When InRuO4 (indium ruthenium oxide) (P2_1/c) is calculated with DFT-r2SCAN, the net magnetic moment is 0.0 μB/atom.
We ran DFT-r2SCAN on Pb2Cu(AsO4)2 (C2/m) and found that its net magnetic moment is 0.0 μB/atom.
When Y2Zn3Ge (yttrium zinc germanide) (Fmmm) is calculated with DFT-r2SCAN, the mean Bader basin volume (Y) is 16.3 Å³, the mean Bader basin volume (Zn) is 20.2 Å³ and the mean Bader basin volume (Ge) is 26.1 Å³.
When TiZnSb (titanium zinc antimonide) (P4/nmm) is calculated with DFT-r2SCAN, the nearest neighbours (Zn–Sb) is 2.72 Å and the nearest neighbours (Ti–Zn) is 2.82 Å.
We ran DFT-r2SCAN on Ti2Ni2Sn intermetallic (P4/mbm) and found that its absorption of a small sphere in water (400 to 700 nm) is 12 μm²/μm³ and its absorption of a small sphere in water (700 to 1350 nm) is 3.9 μm²/μm³.
We ran DFT-r2SCAN on Ta2Fe3Si (tantalum iron silicide) (P6_3/mmc) and found that its resistivity times mean free path along worst axis is 17.2 ×10⁻¹⁶ Ω m².
We ran DFT-r2SCAN on Cu5Zn3 intermetallic (Cmmm) and found that its mean Bader charge (Cu) is -0.11 e and its mean Bader charge (Zn) is 0.18 e.
We ran DFT-r2SCAN on Zn3Al2 (R-3m) (remark: metallic, and in good metals electrons carry most of the heat) and found that its bulk over shear modulus is 2.43, its longitudinal sound speed is 4.94 km/s, its transverse sound speed is 2.55 km/s, its mean sound speed is 2.85 km/s, its Debye temperature is 344 K and its minimum lattice thermal conductivity is 0.91 W/(m K).
We ran DFT-r2SCAN on Ca2HgPb (Fm-3m) and found that its volume is 29 Å³/atom.
When In7Sn5 intermetallic (Pmm2) is calculated with DFT-r2SCAN, the plasma frequency is 7.55 eV, the rms Fermi velocity is 11.2 ×10⁵ m/s, the resistivity times mean free path is 10.3 ×10⁻¹⁶ Ω m², the lowest plasma frequency is 7.20 eV, the highest plasma frequency is 7.76 eV and the resistivity times mean free path along best axis is 9.68 ×10⁻¹⁶ Ω m².
We ran r²SCAN+rVV10 on CaScSb (calcium scandium antimonide) (I4/mmm) and found that its field gradient Vzz (Ca) is -1.44 ×10²¹ V/m², its field gradient's asymmetry (Ca) is 0.00, its quadrupole coupling size (Ca) is 1.42 MHz, its highest NQR line (Ca) is 0.304 MHz, its field gradient Vzz (Sc) is -3.41 ×10²¹ V/m² and its field gradient's asymmetry (Sc) is 0.65.
When C8H8CuN6O4 (P2_1/c) is calculated with r²SCAN+rVV10, the computed band gap is 1.0 eV.